DFT results

[r²SCAN-D4//ωB97X-D3(BJ)] the gas-phase dissociative electron attachment e⁻ + SiMe2(OEt) → SiMe(OEt) + CH3⁻ (remark: not checked against measurements): thermodynamic threshold (T = 0 K) = 2.42 eV
[r²SCAN+rVV10 on rev-vdW-DF2 geometries] bare monoclinic HfO2(-111), ordered monolayer of the carboxylic acid C3H6O2 (R-COOH → RCOO* + H*, R = ethyl, H* on a surface anion), 2.29 molecules per nm², 1 per cell (remark: not checked against measurements): ΔE_rxn per molecule (vs uncoated surface + gas, negative if favourable) = -2.96 eV
[DFT (PBEsol)] AlN in the NaCl (B1) structure containing 41.7% indium on the metal sites, zero stress, one Al28In20N48 special quasirandom structure (SQS) (remark: the same calculation in r2SCAN+rVV10 missed its lab check): relative energy with respect to the wurtzite phase = 488.7 meV per formula unit
[r²SCAN ΔSCF on r²SCAN+rVV10 geometries] α-cristobalite SiO2(101) with 4.9 Q³ silanols/nm², C atom (bonded to 3 H and O; one of 3 alike) of intact adsorbed Al(OMe)3, surface coverage 0.61 nm⁻² (remark: its lab check passed, but had no case like this): EB(C 1s) (adsorbate-free surface E_vac = 0, calibrated to one experimental line) = 291.80 eV
[r²SCAN on HSE06 geometries] zinc-blende SiGe (F-43m), silicon self-interstitial (Si_i), an ordered alloy, charge +1, spin 1/2, about C1 symmetry, nucleus: Si with 4 Ge at 2.39 to 2.41 Å, 3.29 Å from the atom with the most spin (remark: this charge is never the stable one; sensitive to the k-mesh; the isotropic part lacks core polarization): Si-29 contact hyperfine constant = -21.1 MHz, axial component b of the ²⁹Si hyperfine tensor (A∥ = a + 2b) = 0.42 MHz
[r²SCAN+rVV10] a Si dangling bond (backed by three C) near the interface of SiO2 on the polar faces of 4H-SiC, 0.8 Å into the 4H-SiC from interface 1, the Si face, (0001), of 4H-SiC against SiO2, total charge 0, reaction: Si• + HCl → Si-Cl + H (remark: one path at one site in one model; the released atom ends up bonded, not free; the reactants have a lower arrangement; not checked against measurements): energy of the reaction-path starting point relative to the neutral dangling bond and HCl at infinite separation = 0.27 eV
[r²SCAN+rVV10] Cu(111) slab with an adatom, added Cu atom (originally bonded to 3 Cu) carrying 1 CH3COO, 1.37 nm² surface cell: Cu Bader charge = 0.35 e, Σq_Bader over the ligands = -0.67 e, outward displacement Δz of the copper atom = -0.01 Å, minimum Cu-surface bond length = 2.36 Å, number of surface bonds retained by the Cu atom = 3
[rev-vdW-DF2] MoO2I2(ads) on Mo3Si(110) with Si termination (remark: this method missed its lab check on binding energies): ΔG of adsorption at 200 °C and a pressure of 10 Pa, harmonic adsorbate model = -2.42 eV, ΔG of adsorption at 300 °C and a pressure of 10 Pa, harmonic adsorbate model = -2.11 eV, ΔG of adsorption at 400 °C and a pressure of 10 Pa, harmonic adsorbate model = -1.81 eV
[ωB97M-V//ωB97X-D3(BJ)] the gas-phase dissociation OsS⁻ → Os + S⁻ (remark: not checked against measurements; includes a large, rough spin-orbit shift): 0 K dissociation energy = 3.91 eV
[r2SCAN meta-GGA] amorphous oxide of In and Ga in the atomic ratio 3:1, O atom (bonded to 4 In; 3.32 Å from the defect) at interstitial H (charge +1; as a hydroxyl; nearest metals In at 2.5 Å, In at 2.6 Å, In at 2.8 Å, In at 2.9 Å and In at 2.9 Å) (remark: such values missed their lab check; a learned potential made the glass; the sign means little, as η is near 1): electric quadrupole coupling constant C_Q of the O-17 nucleus = 1.82 MHz, electric field gradient asymmetry parameter = 0.98
[CCSD(T)//PBE0-D3(BJ)] gas-phase reaction Zn(C2H5)Br → Zn(C2H5) + Br (remark: not checked against measurements): reaction enthalpy at 298 K = 406.1 kJ/mol
[r²SCAN+rVV10] clean MgO(100) surface, etch step COF2(g) → COF (on 1 Mg and 1 O) + F (on 2 Mg) (COF2 breaking its C-F bond), 1.41 nm² surface cell (remark: the product is barely a minimum): ZPE correction to ΔE_rxn (product relative to separated reactants) = 0.03 eV
[r2SCAN meta-GGA] Se-substituted GaAs (F-43m, As-site dopant fraction 6.25%, dopant concentration 1.4×10²¹ cm⁻³), periodic neutral impurities, r2SCAN lattice of the undoped host (remark: not checked against measurements): Δ(EF − E_CBM) on switching on spin-orbit coupling for the pristine host in the rigid-band approximation (RBA) at the same n-type carrier density = -0.001 eV
[rev-vdW-DF2] bare W(110) substrate, ordered monolayer of the phosphonic acid C18H39O3P (R-PO(OH)2 → RPO3* + H2, R = octadecyl) (remark: this kind of calculation missed its lab check): grafting density giving the lowest per-molecule energy (of 3.54, 4.04 and 4.72) = 4.72 molecules/nm²
[r²SCAN+rVV10] wurtzite-structure Al0.75Sc0.25N with 8.33% of its cation sites occupied by La, (0001) film, biaxial strain ε = -2%, one quasi-random cation arrangement in an Al32Sc12La4N48 cell: cell volume normalized per cation site = 23.40 Å^3, c/a = 1.610, mean u parameter = 0.3844, mean of the two in-plane normal stresses (positive in tension) = -6.3 GPa
[rev-vdW-DF2 on r²SCAN+rVV10 geometries] InGaZnO4 with an amorphous structure, reaction Zn-O + H2O → Zn-OH + H-O of one molecule with one Zn-O bond, attack on Zn with 4 O ligands, at one bond of length 1.97 Å selected for a low TS, leaving O attached to 2 Zn and 2 In at 84°, 113° and 166° relative to the bond (remark: barely checked against measurements; a learned potential made the glass; other bonds change too; probably about 0.2 eV too low, to judge by coupled cluster on molecules; the search is unsure in glasses with a metal; includes the molecule's move from another atom, where it may react more easily; the attacked bond doesn't fully break): ΔE‡ relative to the molecule's lowest minimum beside the bond = 0.37 eV
[r2SCAN meta-GGA] silicon, boron-vacancy complex (VSi–BSi), Cs-symmetric defect, net charge 0: average distance between the defect B and its 3 neighbouring Si atoms in a supercell of 64 lattice sites sampled at a single k-point = 2.038 Å, net integrated spin magnetization = 1 μB
[a collision-limit estimate on PBE0-D3(BJ)] gas-phase reaction Ti(nPr)4 → Ti(nPr)3 + nPr (remark: not checked against measurements): log10(k∞,max/s⁻¹) at 200 °C = -7.0, log10(k∞,max/s⁻¹) at 300 °C = -2.2, log10(k∞,max/s⁻¹) at 400 °C = 1.1
[PBEsol ΔSCF on r²SCAN+rVV10 geometries] half-monolayer (2×1) phase of O in triply coordinated sites on Mo(110), C atom (bonded to 2 H, C and Ga; one of 3 alike) of intact adsorbed GaEt3, surface coverage 0.89 nm⁻² (remark: its lab check passed, but had no case like this; at best metastable, as a reacted form is lower): EB(C 1s) (EF = 0, calibrated to one experimental line) = 283.10 eV
[PW6B95-D3(BJ)//ωB97X-D3(BJ)] the reactant complex of the gas-phase ligand exchange Sc(MeCp)3 + AlH3 → ScH(MeCp)2 + AlH2(MeCp), singlet (remark: not checked against measurements): enthalpy change from the free reactants at 298 K = -67.0 kJ/mol
[binary-encounter-Bethe (BEB) theory on Hartree-Fock orbitals with an ωB97M-V threshold] gaseous Ta(NtBu)H, name: (tert-butylimido)hydridotantalum (remark: not checked against measurements; Hartree-Fock's electronic state may differ from DFT's; a ground state's spin is unsure; spin-contaminated; lacks the spin-orbit correction): electron-impact ionisation rate coefficient for Maxwellian electrons at kT = 2 eV = 1.6e-15 m³/s, electron-impact ionisation rate coefficient for Maxwellian electrons at kT = 3 eV = 8e-15 m³/s, electron-impact ionisation rate coefficient for Maxwellian electrons at kT = 5 eV = 3.7e-14 m³/s, electron-impact ionisation rate coefficient for Maxwellian electrons at kT = 10 eV = 1.5e-13 m³/s
[r2SCAN meta-GGA] Mo interstitial in a-Ta2O5, total cell charge +2, mean over cells of the lowest-energy site (remark: a learned potential made the glass): q_Bader(Mo) = 1.69 e, net spin magnetization = 2.7 μB
[r²SCAN-D4//ωB97X-D3(BJ)] dissociative (e,2e) reaction of gas-phase WI2 leading to neutral WI and the I⁺ ion (remark: not checked against measurements; includes a large, rough spin-orbit shift): thermodynamic threshold (T = 0 K) = 13.59 eV
[DFT (PBEsol)] indium arsenide (F-43m): lattice parameter a = 6.086 Å [experiment: a = 6.1 Å (single crystal)]
[r2SCAN meta-GGA] amorphous In-Ga-Zn-O (In:Ga:Zn = 10:1:1), In atom (bonded to 6 O at 2.15 to 2.26 Å), sample 3, generated by quenching, no defect introduced (remark: such values missed their lab check, which had only other elements; a learned potential made the glass): ¹¹⁵In quadrupole coupling C_Q (eQV_zz/h) = -132 MHz, electric field gradient asymmetry parameter = 0.86
[r²SCAN+rVV10] H-covered InP(110) at a coverage of 12.2 H atoms/nm², starting from the clean surface, 1.47 nm² surface cell (remark: a rebuilt layer, which a real surface needn't reach; from a provisional projection): initial mean ICOHP of the In–P back bonds that survive modification, for surface In that ends up lifted and bonded to 2 added H = -5.07 eV, bond-averaged ICOHP after modification between a lifted surface In bound to 2 added H and the P neighbours to which it is still back-bonded = -3.74 eV
[r²SCAN-D4//ωB97X-D3(BJ)] the gas-phase dissociative ionization e⁻ + i-C3F7CN → CF3CF(CF2)CN + F⁺ + 2 e⁻, parent molecule: heptafluoroisobutyronitrile: thermodynamic threshold (T = 0 K) = 22.66 eV
[HSE06 on r²SCAN geometries] amorphous In-Ga oxide (In:Ga = 1:1), O atom (bonded to 2 In and 2 Ga; 3.35 Å from the defect) at interstitial H (charge -1; as a hydroxyl; nearest metals Ga at 2.3 Å, In at 2.5 Å, In at 2.7 Å, In at 2.7 Å and In at 2.9 Å) (remark: such values missed their lab check; a learned potential made the glass; metals trap two of the electrons, and in HSE06 such forms are almost never as stable as charge +1): electric quadrupole coupling constant C_Q of the O-17 nucleus = -2.47 MHz
[B3LYP-D4/C-PCM with no outer waters] aqueous [Ru(C5H10NO2S)(H2O)3]²⁺ ion, octahedral, doublet, ligand bound by 1 amine N, 1 carboxyl O and 1 thioether S; ligand, in any protonation state: L-methioninate: largest harmonic vibrational wave number ν̃ = 3797 cm-1
[transition-state theory on r²SCAN-D4//PBE0-D3(BJ)] gas-phase reaction Cu(NEtMe) → Cu(NHMe) + C2H4 (remark: not checked against measurements; the program warned about an electronic state): lg(k∞/s⁻¹) at T = 200 °C = -9.1, lg(k∞/s⁻¹) at T = 300 °C = -5.2, lg(k∞/s⁻¹) at T = 400 °C = -2.4
[r²SCAN+rVV10] a free-standing (100) film of 6 cation layers cut from polar orthorhombic (Pca21) Hf0.5Zr0.5O2, polar axis c, Hf and Zr in alternate planes, at +1.5% biaxial strain, bare (remark: not checked against measurements; it may have no barrier to the lower form; only metastable): layer-averaged bond length for cation layer 1 (layer 1 at the positive polar face) = 2.063 Å, layer-averaged bond length for cation layer 2 (layer 1 at the positive polar face) = 2.122 Å, layer-averaged bond length for cation layer 3 (layer 1 at the positive polar face) = 2.138 Å, layer-averaged bond length for cation layer 4 (layer 1 at the positive polar face) = 2.139 Å, layer-averaged bond length for cation layer 5 (layer 1 at the positive polar face) = 2.126 Å, layer-averaged bond length for cation layer 6 (layer 1 at the positive polar face) = 2.061 Å
[a collision-limit estimate on CCSD(T)//PBE0-D3(BJ)] the gas-phase reaction InMe2F → InMeF + Me (remark: not checked against measurements): log10(k∞,max/s⁻¹) at 200 °C = -10.6, log10(k∞,max/s⁻¹) at 300 °C = -5.6, log10(k∞,max/s⁻¹) at 400 °C = -2.1